Simulation summary

DFT-LDA gives In2AuSb (space group F-43m, cubic) (cell parameters taken from Li2AuSb) a near-Fermi-level density of states (DOS, window half-width ≈ 0.2 eV) of 0.415 states/eV per atom and an average Fermi velocity of 9.628 10⁵ m/s.
DFT-LDA gives Al2NP (space group P-3m1, trigonal) a near-Fermi-level density of states (DOS, window half-width ≈ 0.2 eV) of 0.289 states/eV per atom and an average Fermi velocity of 10.13 10⁵ m/s.
rVV10 predicts that Ti2TaW3 (space group P3m1, trigonal) (+1.6% (0001) biaxial strain, out-of-plane dimension fixed) has a near-Fermi-level density of states (DOS, window half-width ≈ 0.2 eV) of 1.155 states/eV per atom, an elastic strain energy of 12.52 meV atom⁻¹ and a mean biaxial stress (tension positive) of 7.177 GPa.
DFT (PBE) gives Hf2InC MAX phase (space group P63/mmc, hexagonal) (uniaxial [1-100] strain of -1.2%) a near-Fermi-level density of states (DOS, window half-width ≈ 0.2 eV) of 0.248 states/eV per atom, an elastic strain energy of 2.052 meV atom⁻¹ and a σ (uniaxial, tension positive) of -3.106 GPa.
optB88-vdW predicts that TiMoAl6 (space group C2/m, monoclinic) has a near-Fermi-level density of states (DOS, window half-width ≈ 0.2 eV) of 0.234 states/eV per atom.
DFT (PBEsol) gives CrTiSiN (space group R3m) a near-Fermi-level density of states (DOS, window half-width ≈ 0.2 eV) of 0.933 states/eV per atom, an average Fermi velocity of 2.207 10⁵ m/s, a spin polarization near the Fermi level of -3.86 % and a largest single-site spin moment (m_max) of 0.455 μB.
DFT (PBE) predicts that MgSc2V2Cd (space group Cmmm, orthorhombic) ((001) biaxial strain, ε = +1.6%) has a near-Fermi-level density of states (DOS, window half-width ≈ 0.2 eV) of 0.661 states/eV per atom, an elastic strain energy of 1.905 meV atom⁻¹ and a mean biaxial stress (tension positive) of 1.032 GPa.
DFT (r2SCAN) gives HfN (space group Fm-3m, cubic) (cell parameters taken from TiN) a near-Fermi-level density of states (DOS, window half-width ≈ 0.2 eV) of 0.238 states/eV per atom and an average Fermi velocity of 13.20 10⁵ m/s.
DFT-LDA predicts that Co3Cu3Sn2 (space group R-3m, rhombohedral) has a near-Fermi-level density of states (DOS, window half-width ≈ 0.2 eV) of 0.881 states/eV per atom, a spin polarization near the Fermi level of -51.42 % and a largest single-site spin moment (m_max) of 1.371 μB.
DFT (PBE) predicts that CuSbTe2 (space group R-3m, rhombohedral) has a near-Fermi-level density of states (DOS, window half-width ≈ 0.2 eV) of 0.337 states/eV per atom and an average Fermi velocity of 7.927 10⁵ m/s.
r2SCAN+rVV10 gives HfSnP2I2 (space group Pm) a near-Fermi-level density of states (DOS, window half-width ≈ 0.2 eV) of 0.258 states/eV per atom.
DFT (PBEsol) predicts that B2 AgGd (space group Pm-3m) (remark: doubtful) has a near-Fermi-level density of states (DOS, window half-width ≈ 0.2 eV) of 0.964 states/eV per atom and a spin polarization near the Fermi level of -2.38 %.